DFT results

| Compound | Space group | Theory | Calculated energy gap [eV] |
|---|---|---|---|
| K2CdZnF6 | Fm-3m | r²SCAN | 4.06 |